| Formula | Space group | Case | Functional | Remark | Result |
|---|---|---|---|---|---|
| (011)-oriented K2NaAlP2 surface | Ibam, no. 72 | outermost layer P, subsurface K | r2SCAN+rVV10 | - | surface energy 0.6 J m⁻² |
| zinc bis(trifluoromethanesulfonyl)imide (ZnC4N2S4O8F12) | P2_1/c, no. 14 | (100) facet, outermost layer F, subsurface F, from the bulk band edges | HSE06 | - | electron affinity 1.7 eV |
| (10-10)-oriented CaCu5-type YCu5 surface | - | outermost layer YCu, subsurface Cu | r2SCAN | - | work function φ 3.3 eV |
| (102)-oriented ordered Ga0.75Al0.25P surface | I-42m, no. 121 | outermost layer Ga3AlP4, subsurface Ga3AlP4 | r2SCAN | - | offset of the empty surface band minimum below the bulk CBM 0.50 eV; direction-averaged surface stress (tensile positive) 0.6 N/m |
| Ba2ScO4 | I4/mmm | (101) surface, ending in ScO over O | r2SCAN | - | work function φ 5.0 eV |
| (110)-oriented KHg2-type SrAl2 surface | - | outermost layer Al, subsurface Sr | r2SCAN | - | Al surface-atom displacement along the outward normal, referenced to the slab center -0.54 angstrom |
| (210)-oriented BaCuSi surface | P2_13, no. 198 | outermost layer Cu, subsurface Cu and Si | r2SCAN | - | surface energy 0.7 J m⁻² |
| BaAlNbO5 | C2/c, no. 15 | silicon-for-aluminum substitution | DD-RSH-CAM | further charges may be stable | (+/0) CTL above the VBM 4.79 eV; (+/0) CTL below the CBM 1.09 eV |
| MgHf2O5 | Cmcm, no. 63 | interstitial hydrogen atom | r2SCAN with HSE06 band edges | - | (+/-) CTL above the VBM 4.19 eV; (+/-) CTL below the CBM 2.26 eV |
| C4H6AgN3 | I-42d, no. 122 | vacant hydrogen site, site 16e at 0.06 0.62 0.63 | r2SCAN+rVV10 with HSE06 band edges | - | (+/0) CTL above the VBM 0.09 eV; (+/0) CTL below the CBM 4.18 eV; (0/-) CTL above the VBM 2.75 eV; (0/-) CTL below the CBM 1.53 eV |
| (10-11)-oriented Mn2TiV3(PO4)6 surface | R3, no. 146 | outermost layer O, subsurface O and PO | r2SCAN | - | work function φ 7.1 eV |
| Ca2PtSnO6 | P21/c | F on O's site, site 4e at 0.14 0.2 0.45 | r2SCAN with HSE06 band edges | further charges may be stable | photoluminescence linewidth at 300 K for recombination of a valence-band hole with the defect in charge state 0 0.59 eV |
| Ru5Al4Ge | P4/mmm | (101) surface, ending in half a plane of RuGe over RuAl | r2SCAN | - | work function φ 4.1 eV |
| (100)-oriented IrAu4Zn5 surface | P4/mmm, no. 123 | outermost layer IrAu3 (out of IrAu4), subsurface 5 Zn | r2SCAN | - | work function φ 4.9 eV |
| Sc4GeS2 | Cmcm, no. 63 | dilute Rh solute | r2SCAN | it replaces Ge | solution energy E_sol at solute saturation 0.44 eV; ΔV on adding the solute -0.3 Å³ per solute atom |
| m-zirconium dioxide | - | scandium-for-zirconium substitution paired with a silicon-for-zirconium substitution | HSE06 | the host may rearrange around Sc_Zr–Si_Zr(+2); shallow levels aren't counted | q_max (most positive stable charge) 2 e |